First-principles data

According to r2SCAN, RbLiFe2O4 (P21) has a calculated band gap of 2.72 eV.
According to PBE, Br1 Fe3 O4 (Cc, #9) has a calculated band gap of 0.85 eV.